Simulation summary

free-standing (010) slab of antipolar orthorhombic (Pbca) Hf₀.₅Zr₀.₅O₂ with 6 cation layers, orientation given in the axes of a 10.0 × 5.2 × 5.1 Å cell, Hf planes alternating with Zr planes, 2 H₂O per surface, in-plane cell area 51 Å² by PBEsol on r²SCAN+rVV10 geometries (remark: the same calculation in r2SCAN+rVV10 missed its lab check; the bare film is only metastable) → average adsorption energy E_ads per H₂O molecule, referenced to the clean slab (negative if favourable) -2.088 eV
free-standing (100) slab of antipolar orthorhombic (Pbca) ZrO₂ with 6 cation layers, both surfaces with 2 × (2 F in place of one O) per 27 Å² cell each, indexed to a 10.1 Å × 5.3 Å × 5.1 Å cell by HSE06 on r²SCAN+rVV10 geometries (remark: not checked against measurements; the bare film is only metastable) → substitution energy per O replaced with 2 F, relative to the clean slab, with HF as reactant and H₂O as by-product (negative if exothermic) -2.328 eV, ionisation energy change ΔIE from the bare film (bulk band-edge reference, two-face average) 0.33 eV